ordered Hg₀.₁₂₅Mg₀.₈₇₅S₀.₇₅Se₀.₂₅ (P3m1) by HSE06 hybrid DFT → calculated band gap 2.39 eV
ZnPb₄S₄Se (R3m) by r2SCAN meta-GGA → atomic volume 25.3 Å3/atom
Hf3Pd (Pm-3n) by PET-OMat-S (machine-learned potential) → atomic volume 20.1 Å3/atom
MgY2Pd3 (P4/mmm) by HSE06 hybrid DFT → ΔEf -0.96 eV/atom
ordered Ba₀.₅Sr₀.₅ZrO₃ (Pmma), Pmma ordered phase, 33% dissimilar pairs by r2SCAN meta-GGA → atomic volume 14.4 Å3/atom
BaSc2Al2O7 (P63/m), at 4.5 GPa by HSE06 hybrid DFT → calculated band gap 6.53 eV
C56H62Ge2 (P-1) by HSE06+D3(BJ) → calculated band gap 1.89 eV
C18H8B2N4O4 (P-1), at 1 GPa by r2SCAN+D3(BJ) (remark: doubtful) → hole effective mass (harmonic mean over directions) 0.998 m₀
Cd2CrAl3O8 (R-3m) by GGA-PBEsol → ΔEf -2.35 eV/atom
NiAgB₂F₈ (P3̄m1) by revTPSS (remark: doubtful: it includes the strain energy of another functional's geometry) → ΔEf -2.03 eV/atom
Cs₂NiF₄ (I4/mmm) by HSEsol → bulk modulus B 37 GPa
Ag₂Bi₂ZrO₄Se₂ (I4/mmm), +1.5% biaxial strain in (001), no Poisson relaxation by r2SCAN meta-GGA (remark: doubtful) → absorption index k at 589 nm 0.905